crystal & space group & system & method & remark & surface energy [J/m2] \\
\hline
cubic Nd₃Ni₃Bi₄(1 0 0) slab & I4̄3d, no. 220 & non-spin-polarized & DFT-r2SCAN & - & 0.96 \\
rhombohedral Bi₁₀Se₃(0001) slab & R3̄m, no. 166 & - & r2SCAN+rVV10 & - & 0.26 \\
monoclinic CaGa₄O₇(2 0 1) slab & C2/c, no. 15 & - & DFT-r2SCAN & - & 1.20 \\
tetragonal LaZn₁₁(3 1 2) slab & I4₁/amd, no. 141 & - & DFT-r2SCAN & - & 1.18 \\
trigonal Lu₂CoGa₃(011̄1) slab & P3̄m1, no. 164 & - & DFT-r2SCAN & - & 1.26 \\
Mg4Te3Se & Pmn21 & (110) surface & r2SCAN+rVV10 & - & 0.46 \\
Rb2Pb2O3 & I213 & (310) surface & r2SCAN+rVV10 & - & 0.52 \\
tetragonal CaSmAlO₄(0 0 1) slab & I4mm, no. 107 & - & DFT-r2SCAN & may be polar & 1.45 \\